| Formula | Symmetry | Functional | Result |
|---|---|---|---|
| Ba₃SeTe₂ | P6̄m2 | GGA-PBEsol | bulk modulus 33 GPa |
| MoVN₂ | Pmm2 | r²SCAN | density of states within about 0.2 eV of the Fermi level 0.476 states/eV per atom; mean Fermi velocity 3.888 10⁵ m/s |